Computed values

tetragonal Mo8Ti in I4/mmm by r2SCAN -> incompressibility 252 GPa
Ti3Ni2Pd2Sb4 in Pm by r2SCAN -> incompressibility 115 GPa
monoclinic Pt3RhNb4 in C2/m by r2SCAN -> incompressibility 247 GPa
monoclinic ordered CdSnSb1.5As0.5 in C2 by r2SCAN+rVV10 -> incompressibility 48 GPa
monoclinic Gd5O10Se2Br3 in C2/m by r2SCAN -> incompressibility 57 GPa
Mn3SnO6 in Pc by r2SCAN+U -> incompressibility 150 GPa
orthorhombic V2TaTi2B6 in Cmmm by r2SCAN -> incompressibility 266 GPa
tetragonal InZn2Ti5 in I4/mmm by r2SCAN -> incompressibility 110 GPa
monoclinic C6H16Ag2Br4N2 in P2_1/c by r2SCAN+rVV10 -> incompressibility 17 GPa
Mg2Pd2Sn in P4/mbm by r2SCAN -> incompressibility 91 GPa
Cs5PuO6 in C2/m by r2SCAN -> incompressibility 34 GPa
monoclinic Ag2BaSiTe2Se2 in C2 by r2SCAN+rVV10 -> incompressibility 36 GPa
orthorhombic Rb2O2H2SeCl4 in Cmc2_1 by r2SCAN -> incompressibility 15 GPa
trigonal ZrK2As2S6 in P-3 by r2SCAN+rVV10 -> incompressibility 36 GPa
hexagonal ordered Rb0.5K0.5Te in P-62m by r2SCAN+rVV10 -> incompressibility 15 GPa
hexagonal AlBa3N3 in P6_3/m by r2SCAN -> incompressibility 33 GPa
triclinic C9H14Br2O2 in P-1 by r2SCAN+rVV10 -> incompressibility 11 GPa
tetragonal NiCoSc2 in P4/mmm by r2SCAN -> incompressibility 107 GPa
Sc5Te8 in C2/m by r2SCAN+rVV10 -> incompressibility 39 GPa
tetragonal Pd4ZrMg5 in P4/mmm by r2SCAN -> incompressibility 91 GPa
monoclinic Au3O8C2 in P2_1/c by r2SCAN -> incompressibility 54 GPa
monoclinic Bi3AuNi in P2_1/m by r2SCAN+rVV10 -> incompressibility 60 GPa
monoclinic MoScO2 in C2/c by r2SCAN+U -> incompressibility 141 GPa
rhombohedral Zn7Cu2Y3 in R-3m by r2SCAN -> incompressibility 87 GPa
tetragonal MnMg2F6 in P4_2/mnm by r2SCAN+U -> incompressibility 102 GPa
triclinic Sr2Te2S5 in P-1 by r2SCAN+rVV10 -> incompressibility 33 GPa
tetragonal CrW4Nb3 in P4/mmm by r2SCAN -> incompressibility 254 GPa
rhombohedral Sn2Rh3Ti2 in R3m by r2SCAN -> incompressibility 172 GPa
orthorhombic Mg6YCa5 in Immm by r2SCAN -> incompressibility 29 GPa
tetragonal Pd4MnMo in P4/mmm by r2SCAN -> incompressibility 185 GPa
orthorhombic NiCoGe in Pnma by r2SCAN -> incompressibility 182 GPa
hexagonal NiScLaP2 in P6_3mc by r2SCAN -> incompressibility 111 GPa